Computed values

| Compound | Space group | Case | Method | Remark | Result |
|---|---|---|---|---|---|
| SnPo | F-43m | (110) face, 12.7 Å film | r2SCAN | - | calculated direct band gap 0.774 eV |
| Sc4SeTe5 | C2/m | Bi substituting for Se, 1 in 4 | LDA | - | DOS within ~0.4 eV of E_F 0.267 states/eV per atom |
| BaIr | R-3m | (11-20) face, 8.7 Å film | HSE06 | doubtful | vacuum work function 2.46 eV |
| Sr2CaZn3Sn4 | C222 | Ba incorporated on the Sr sublattice, 1 in 6 | PBEsol | - | DOS within ~0.4 eV of E_F 0.293 states/eV per atom |
| NbIr3 | Pm-3m | (311) surface, 3.5 Å film | r2SCAN | - | DOS within ~0.2 eV of E_F 1.310 states/eV per atom |
| ordered CdS0.8Te0.2 | I-4m2 | (100) face, 4.2 Å film | HSE06 | - | conduction band minimum below the vacuum level 3.47 eV |
| CsVCl6 | F-43m | (110) face, 7.1 Å film | r2SCAN+SOC | doubtful: it includes the strain energy of another functional's geometry | surface formation energy 0.05 J/m2 |
| SrMg2PtIn | I4mm | (100) face, 13.1 Å film | r2SCAN | - | vacuum work function 3.30 eV |
| UPtGe | Imm2 | - | HSE06 | - | net magnetization 0.74 μB/atom |
| LiLuS2 | I41/amd | (001) face, 8.1 Å film | HISS+SOC | - | conduction band minimum below the vacuum level 2.67 eV |
| Sc6SiSe3S2 | C2/m | Ti substituting for Sc (site 2 of 2), 1 in 18 | r2SCAN | - | DOS within ~0.4 eV of E_F 0.458 states/eV per atom |
| PtPd3Bi8 | R-3 | Ag incorporated on the Bi sublattice (next to 1 Bi and 3 Pd), 1 in 16 | PBEsol | - | DOS within ~0.4 eV of E_F 0.467 states/eV per atom |
| Pd8AuSn2 | Immm | (001) face, 12.0 Å film | rev-vdW-DF2 | - | vacuum work function 5.00 eV |
| Fe5CoPd2Pt2 | Pmm2 | - | EAM (force field) | - | average volume per atom 12.7 Å3/atom |
| NiCuZnAl | P4mm | (110) face, 6.1 Å film | LDA | - | vacuum work function 4.87 eV |
| OsBiSe | P21/c | (010) surface, 16.0 Å film | OFR2 | - | conduction band minimum below the vacuum level 4.28 eV |